Calculated properties

[hybrid DFT (HSE06)] monoclinic HfO2, complex formed by a substitutional F impurity at the O site and a substitutional Sc impurity at the Hf site (F_O–Sc_Hf), charge -1, spin 1/2, on the O site with 3 Hf at a mean 2.08 Å, about C1 symmetry, nucleus: Hf with 6 O at 2.07 to 2.28 Å and 1 F at 2.19 Å, with the most spin (remark: hardly checked against measurements for such a metal; the orbital term is left out, and may be large; the isotropic part lacks core polarization): hafnium-177 hyperfine interaction tensor eigenvalue closest to zero = 0.19 MHz, principal component of A(¹⁷⁷Hf) with the second-largest magnitude = -17.4 MHz, ¹⁷⁷Hf principal hyperfine coupling constant (largest in magnitude) = -25.0 MHz
[hybrid DFT (HSE06)] ordered Hf0.5Zr0.5O2 in Pc, #7, complex formed by a substitutional Si impurity at the Hf site and a missing O atom (Si_Hf–v_O), polar orthorhombic phase, Hf and Zr in alternate (001) planes, charge +1, spin 1/2, on the O site with 2 Hf and 2 Zr at a mean 2.19 Å, about C1 symmetry, nucleus: Hf with 7 O at 2.07 to 2.26 Å, 3.77 Å from the atom with the most spin (remark: hardly checked against measurements for such a metal; this charge is never the stable one; the isotropic part lacks core polarization): hafnium-177 hyperfine interaction tensor eigenvalue closest to zero = 11.4 MHz, principal component of A(¹⁷⁷Hf) with the second-largest magnitude = 11.5 MHz, ¹⁷⁷Hf principal hyperfine coupling constant (largest in magnitude) = 13.0 MHz